Computed values

In4AlAs2Sb3 (Cm), (010) slab, 6.7 Å thick film
functional: DFT-PBEsol
VBM depth below vacuum: 4.81 eV

InGaNAs (P3m1), (11-20) slab, 3.7 Å thick film
functional: DFT (LDA)
VBM depth below vacuum: 5.24 eV

wurtzite AlSb (P63mc), (11-20) surface, 6.5 Å film
functional: DFT-r2SCAN
VBM depth below vacuum: 5.24 eV
lab value: AlSb (F-43m): ionisation energy 5.2 eV

Ge4SSeTe2 (Cm), (010) slab, 10.0 Å thick film
functional: HSE06@PBE
VBM depth below vacuum: 4.91 eV

rock-salt AgCl (Fm-3m), (001) slab, 16.8 Å thick film
functional: DFT-r2SCAN
VBM depth below vacuum: 5.75 eV
lab value: AgCl (Fm-3m): ionisation energy 6 eV (photoemission threshold)

GeSiO4 (P-421m), (001) surface, 11.2 Å film
functional: DFT-PBE
VBM depth below vacuum: 6.40 eV

MoSeTe (P-3m1), sheet, 1 layer
functional: PBE+D3(BJ)
remark: doubtful
VBM depth below vacuum: 4.74 eV

PbSnSSe (P3m1), (11-20) surface, 6.2 Å film
functional: DFT-PBE
VBM depth below vacuum: 4.86 eV

Bi2Te2S (R-3m), two-dimensional (2D) nanosheet, 3 monolayers
functional: PBE+D3(BJ)
VBM depth below vacuum: 5.01 eV

ZnSiN2 (R3m), (11-20) slab, 6.1 Å thick film
functional: DFT-PBE
VBM depth below vacuum: 5.63 eV

Pb3Sn2S5 (C2/m), (010) slab, 5.8 Å thick film
functional: DFT-PBEsol
VBM depth below vacuum: 4.31 eV

BaZn2As2, (101) thin film, ~8 Å thick, indexed on the ordered crystal's axes
functional: r²SCAN+D4
VBM depth below vacuum: 4.66 eV